{"formula": "monoclinic HfO2", "case": "S replacing O adjacent to Sr replacing Hf, charge +2, on the O site with 3 Hf at 2.04 to 2.14 Å, atom: Sr with 7 O at 2.22 to 2.82 Å and 1 S at 3.00 Å, part of the defect", "xc": "HSE06 ΔSCF on r2SCAN geometries", "remark": "such values missed their lab check, which had only other elements", "Sr 3d core-level binding energy shift relative to substitutional Sr on the Hf site in charge state -2 [eV]": 2.57}